Simulation summary

At the HSE06 level, the Ti$_\text{Si}$-H$_\text{i}$ complex in β-Si$_3$N$_4$ (N↑ − N↓ equivalent to 0 μB at q = +1 and 1 μB at q = 0, higher-lying local minimum at q = 0) (remark: such energies were too low in their lab check) shows a vertical emission energy if radiative (electron capture at charge +1) of 2.19 eV, a vertical photoionization energy (electron release from charge 0) of 3.79 eV, a vertical emission energy if radiative (hole capture at charge 0) of 1.97 eV and a vertical photoionization energy (hole release from charge +1) of 3.57 eV.

At the r²SCAN level, V_O near the HfO$_2$/InP(001) interface (In-terminated InP) (3.3 Å into the amorphous HfO2 from interface 1, the upper cation-terminated (001) face of InP against HfO2, at a site bonded to 4 Hf) (remark: one site in one model; not converged with the cell's size; a lower structure may be missing; the same calculation in HSE06 missed its lab check) shows an effective correlation energy U (charge +1) of -2.59 eV.

At the r²SCAN level, a Sr$_\text{Nb}$ center in trigonal LiNbO$_3$ shows a distance from the Sr atom to its nearest neighbour, O (charge -3) of 2.28 Å and a displacement of the Sr atom from the lattice site (charge -3) of 0.13 Å.

According to optB88-vdW//rev-vdW-DF2, the decomposition of CH$_3$CH$_2$CH$_2$CH$_2$* into CH$_3$CH$_2$CH$_2$CH* and H* over the Mo/Si-terminated (110) facet of MoSi$_2$ in its tetragonal phase (remark: not checked against measurements) has a reaction energy (each species adsorbed separately) of 0.09 eV.

At the r²SCAN+rVV10 level, the reaction Cl* + H* → HCl(g) (recombinative desorption) at two bonded surface atoms (Ga-Cl and N-H) on otherwise clean GaN(11$\bar{2}$0) surface (surface cell area 1.14 nm²) (remark: other bonds change too) shows a zero-point correction to the reaction energy (to the separated products) of -0.16 eV.

According to ωB97M-V//ωB97X-D3(BJ), the gas-phase dissociative ionization e⁻ + PtMe2(PMe3) → PtMe2⁺ + PMe3 + 2 e⁻ (remark: not checked against measurements) has a thermochemical threshold energy at 0 K of 10.04 eV.

According to HSE06 ΔSCF, an O atom (bonded to 2 Ga at 1.88 to 1.89 Å, 1 Zn at 2.04 Å and 1 In at 2.21 Å; 2.6 Å from the defect's centre; 2.2 Å into the amorphous InGaZnO4 from the interface) at an O vacancy with added F (charge +1; 4.0 Å into the amorphous InGaZnO4 from the interface) in a stack of amorphous SiO2 on amorphous InGaZnO4 (model 2) (remark: atoms' shifts narrowly missed their lab check; one small model of the interface; includes a wider rearrangement of the stack; atoms move off their sites) has a core-level O 1s binding-energy shift (relative to the mean line inside the amorphous InGaZnO4 without the defect) of 1.08 eV.

According to r²SCAN, Hf on Al's site next to interstitial N in wurtzite AlN (space group P63mc) (in its lowest form at each charge) (remark: not checked against measurements) has a transition level above valence band (+1/0) of 1.30 eV, a pressure coefficient of the transition level's height above the valence band (+1/0) of -4 meV/GPa and a pressure coefficient of the transition level's depth below the conduction band (+1/0) of 46 meV/GPa.

At the r²SCAN+rVV10//rev-vdW-DF2 level, the reaction HfCp2Cl2(g) + SiHCl3(g) + 7 H2(g) → HfSi(s) + 5 C2H4(g) + 5 HCl(g) (remark: this method missed its lab check, putting depositions too far uphill) shows an electronic reaction energy of 5.86 eV, a reaction free energy with each gas at 1 bar (200 °C) of 4.90 eV, a reaction free energy with each gas at 1 bar (300 °C) of 4.57 eV and a reaction free energy with each gas at 1 bar (400 °C) of 4.27 eV.

At the harmonic transition-state theory on RPBE//rev-vdW-DF2 level, the reaction Co(CO)$_3$(NO)* → Co(CO)$_2$(NO)* + CO* on Al/Co-terminated CoAl(110) precovered with 4.4 CH$_3$ per nm² (0.91 nm² surface supercell) (remark: the saddle has no imaginary mode on a rigid slab; the layer rearranges into a higher form than its reference, and a lower one may exist; may be too fast, as any rise to the separated fragments isn't counted; further bonds break past the saddle) shows a log10 of the reaction probability per collision from the gas (300 °C, if the layer doesn't block it) of -3.3.

At the DD-PBE0 on HSE06 geometries level, the Au$_\text{Si}$-Se$_\text{Si}$ complex in c-Si (charge 0, spin 1/2, about Cs symmetry, nucleus: Se with 3 Si at 2.42 Å and 1 Au at 2.76 Å, part of the defect, 2.76 Å from the atom with the most spin) (remark: sensitive to the k-mesh; rough, as it's sensitive to the k-mesh; the isotropic part lacks core polarization) shows an isotropic ⁷⁷Se hyperfine coupling a of -10.7 MHz and an axial ⁷⁷Se hyperfine coupling b (A∥ = a + 2b) of 2.14 MHz.

According to rev-vdW-DF2, the dissociation of adsorbed Rh(cod)(Cp) into adsorbed Rh(cyclo[CCHCHCHCH])(cod) and adsorbed H on Rh(100) (cod: 1,5-cyclooctadiene) (remark: this method puts whole depositions too far uphill; an adsorbate's ring lies on the surface, and has nearly left its metal) has a reaction energy (each species adsorbed separately) of -2.26 eV.

At the rev-vdW-DF2 level, the band of the bend of OH bonded to Hf and Si (mixed with the Si-O stretch of OH bonded to Si; bend of OH bonded to Si; the higher in wavenumber of 2 such; 2 modes per cell) at the reacting site before the step Hf-O-H* + HfCl4 → Hf-O-HfCl3* + HCl (earlier: HfCl4 binds at O-H and loses Cl as HCl, then H2O replaces the grafted group's Cl with OH, releasing HCl (three times)) on hydroxylated (101) face of α-cristobalite SiO$_2$ with 4.9 OH nm⁻² present as single silanols (1.6 nm² supercell) (remark: such values missed their lab check in r2SCAN+rVV10) shows a harmonic wavenumber (intensity-weighted mean) of 980 cm-1.

According to r²SCAN, an O atom (bonded to 2 In and 1 Zn; to 2 In and 2 Zn without the defect; 3.23 Å from the defect) at an O vacancy holding one H (charge +1; as H on metal; the missing O was bonded to 2 In and 2 Zn; nearest metals Zn at 1.5 Å, In at 2.2 Å, In at 2.3 Å, Zn at 2.3 Å and Zn at 3.4 Å) in a-In–Ga–Zn–O with cation ratio In:Ga:Zn = 3:1:1 (remark: such values missed their lab check; a learned potential made the glass; the sign means little, as η is near 1) has a quadrupole coupling C_Q of ¹⁷O of -3.96 MHz and a field-gradient asymmetry η of 0.96.

According to HSE06, a regular Si atom (as a self-trapping site) near the interface of monoclinic HfO2(001) on amorphous SiO2 (at a depth of 0.6 Å in amorphous SiO$_2$ from interface 1, 4-fold coordinated by O) (remark: one site in one model; a metastable level; the carrier is trapped on other atoms nearby; involves a charge at which the stack's own anions bond to each other; this method missed its lab check) has a transition level above valence band of monoclinic HfO2 (+2/+1) of 1.32 eV, a transition level below conduction band of monoclinic HfO2 (+2/+1) of 4.36 eV, a transition level above valence band of amorphous SiO2 (+2/+1) of 1.86 eV and a transition level below conduction band of amorphous SiO2 (+2/+1) of 5.61 eV.

According to RPBE on rescaled r²SCAN geometries, an excess sulfur atom in a-WSi$_2$ (single-cell result, rate-determining transition state of the easiest path percolating through the periodic cell, local environment Si 2.11, Si 2.13, W 2.31 Å, without zero-point energy) (remark: not checked against measurements; a most stable site has a host atom moved to another place, and a lower one may have been missed; for H in metallic glasses such barriers are mostly above the measured ones; a learned potential made the glass) has an activation energy of diffusion of 3.13 eV.

At the r²SCAN level, a Ga atom (bonded to 4 O; 2.93 Å from the defect) at an O vacancy holding one H (charge +1; as H on metal; the missing O was bonded to 2 Ga and 1 Zn; nearest metals Ga at 1.8 Å, Ga at 2.2 Å, Zn at 2.4 Å, Ga at 2.9 Å and Ga at 3.1 Å) in Ga-Zn-O in the amorphous phase (Ga:Zn at. ratio 5:1) (remark: not checked against measurements; a learned potential made the glass; without the cell's charged background, about 0.2 eV higher per unit of positive charge; with the core hole its sign may differ) shows an initial-state Ga 1s binding-energy shift (relative to its element's mean in the defect-free film) of 0.04 eV and an initial-state Ga 1s binding-energy shift (relative to the same atom without the defect) of 0.00 eV.

According to r²SCAN, a Ga atom (bonded to 5 O; to 4 O without the defect; 3.69 Å from the defect) at an O vacancy (charge +2; the missing O was bonded to 3 Ga; nearest metals Ga at 2.0 Å, Ga at 2.2 Å, Ga at 2.6 Å, Ga at 3.1 Å and Ga at 3.4 Å) in amorphous Ga2O3 (remark: such values missed their lab check; a learned potential made the glass) has a quadrupole coupling C_Q of ⁷¹Ga of 11.4 MHz and a field-gradient asymmetry η of 0.73.

According to r²SCAN+rVV10, one H2 molecule in a-Sc$_2$O$_3$ (lowest-energy interstitial site of one cell, centre 2.01 Å from the nearest pristine host atom, shortest contact with the host H···O 1.98 Å, static configuration) (remark: a learned potential made the glass; for the intact gas, which may also react with the glass) has a Bader charge of the molecule of -0.03 e, a bond length in the molecule of 0.761 Å, a largest displacement of an atom of the glass of 0.27 Å and a strain energy of the glass of 0.15 eV.

According to r²SCAN, a Zn atom (bonded to 4 O; 2.43 Å from the defect) at interstitial H (charge -1; as a hydroxyl; nearest metals Zn at 2.4 Å, Zn at 2.4 Å, Zn at 2.6 Å, Zn at 2.7 Å and Zn at 3.2 Å) in Ga-Zn-O in the amorphous phase (Ga:Zn at. ratio 1:1) (remark: not checked against measurements; a learned potential made the glass; metals trap two of the electrons; includes a lasting rearrangement of the glass; without the cell's charged background, about 0.2 eV higher per unit of positive charge; with the core hole its sign may differ) has an initial-state Zn 1s binding-energy shift (relative to its element's mean in the defect-free film) of 0.19 eV and an initial-state Zn 1s binding-energy shift (relative to the same atom without the defect) of 0.09 eV.

According to optB88-vdW on rev-vdW-DF2 geometries, an ordered monolayer of the phosphonic acid C6H7O3P (R-PO(OH)2 → RPO3* + H2, R = phenyl) on pristine Pt(111) (2-molecule cell, 5 molecules/nm²) (remark: this kind of calculation missed its lab check; such changes were mostly too negative; noisy by about 0.05 eV) has a change in work function on coating of -1.86 eV.

According to r²SCAN, Ru at the Cu(111)/α-Al$_2$O$_3$(0001) coincidence interface with O-terminated α-Al$_2$O$_3$ (area per solute 0.72 nm², supercell with 13:4 surface cells, rotation angle 13.9°, in-plane strains in Al$_2$O$_3$ of -4.2% and -4.2%) (remark: not checked against measurements; an idealized interface, with no sites tried inside the Al2O3; the host has moments that may be an artifact) has a segregation energy from a substitutional site in bulk Cu (negative if bound) (most stable site) of -0.94 eV.

At the r²SCAN+rVV10 level, an S atom (in C2H5S; bonded to C, and to Al of the surface) of reacted EtSH (split into C2H5S (on Al) and H (on O)) on clean surface of Al$_2$O$_3$ in the amorphous phase (at a coverage of 0.90/nm²) (remark: one small patch, and a learned potential made the glass; other products may be lower) shows a bond length S-C of 1.84 Å, a bond length S-Al (to the surface) of 2.20 Å and a height above the adsorbate-free surface's top heavy atom of 2.0 Å.

At the r²SCAN level, Ir on Mg's site in MgAl2O4 spinel (space group Fd-3m) shows a distance from the Ir atom to its nearest neighbour, O (charge +3) of 1.86 Å, a displacement of the Ir atom from the lattice site (charge +3) of 0.10 Å, a distance from the Ir atom to its nearest neighbour, O (charge +2) of 1.93 Å, a displacement of the Ir atom from the lattice site (charge +2) of 0.17 Å, a distance from the Ir atom to its nearest neighbour, O (charge +1) of 1.96 Å and a displacement of the Ir atom from the lattice site (charge +1) of 0.17 Å.